Calculated properties

- Sr6Ca5 (space group Immm): r²SCAN states at the Fermi level per eV per atom of its element (Sr 4d) 0.91, states at the Fermi level per eV per atom of its element (Ca 3d) 0.69